First-principles data

Within rev-vdW-DF2, the band of the symmetric C-H stretch of CH3 bonded to three Ru (one mode per cell) at the reacting site after the step NMe2* → NMe* + CH3* (earlier: NMe2 is adsorbed alone) on bare Ru(0001) (1.0 nm² cell) (remark: the product may have lower forms) is found to have an average length of the bonds undergoing the stretching vibration of 1.126 Å.

An ordered monolayer of the sulfonic acid C8H18O3S (R-SO3H → RSO3* + H*, R = octyl, H* on a surface anion) on bare GaN(10-10) (4.06 molecules per nm², 2 per cell) was studied in rev-vdW-DF2 (remark: this kind of calculation missed its lab check), where its adlayer thickness from the outermost atom of the uncoated surface to that of the adsorbates, disregarding hydrogen equals 10.4 Å.